First-principles data

Formula & System & Functional & Remark & Result \\
\hline
clean monoclinic HfO$_{2}$(-111) surface & surface Hf atom (bonded to 6 O, and to Br of the adsorbate; 1.1 Å below the adsorbate-free surface's top heavy atom) beside intact adsorbed HBr, areal coverage of 0.76 per square nanometer & PBEsol ΔSCF on r2SCAN+rVV10 geometries & its lab check passed, but had no case like this; at best metastable, as a reacted form is lower; less sure for a transition metal in a compound & ΔBE(Hf 4f7/2) vs. the substrate peak 0.26 eV \\
SiO$_{2}$(101) (α-cristobalite, single SiOH: 4.9 nm⁻²) & Hf atom (in C6H20Hf2N3O3; bonded to 2 O and 3 N) of the adsorbed product of the step Hf-O-H* + Hf(NMe2)4 → Hf-O-Hf(NMe2)3* + HNMe2 (earlier: HfCl4 binds at O-H and loses Cl as HCl, then H2O replaces the grafted group's Cl with OH, releasing HCl (three times)), areal coverage of 0.61 per square nanometer & PBEsol ΔSCF on r2SCAN+rVV10 geometries & not checked against measurements; the product may have lower forms; less sure for a transition metal in a compound & Hf 4f7/2 binding energy shift relative to Hf bonded to 4 N in gas-phase Hf(NMe2)4 0.51 eV \\